Computed values

SrLa2Sn2 [P4/mbm], (100) surface, 9.0 Å film by PBEsol => computed band gap 0.00 eV
WSnS2Te2 [Cm] by HSE06 => computed band gap 0.00 eV
NiAl2B2 [P4/mbm] by vdW-DF-cx => computed band gap 0.00 eV
AlSiO3 [P-31m, No. 162], (10-10) facet, 16.4 Å thick film by HISS => computed band gap 5.76 eV
TiTa2Ru4Al [P4/mmm, No. 123], (110) facet, 6.6 Å thick film by r²SCAN => computed band gap 0.00 eV
HgSn3SbP [P21/m, No. 11], (010) facet, 6.0 Å thick film by GAM => computed band gap 0.00 eV
TaNb4CN4 [I4mm, No. 107], (110) facet, 8.8 Å thick film by HSE06 => computed band gap 0.00 eV
VTeSe4 [C2/m, No. 12] by HSE06+D3(BJ) => computed band gap 0.00 eV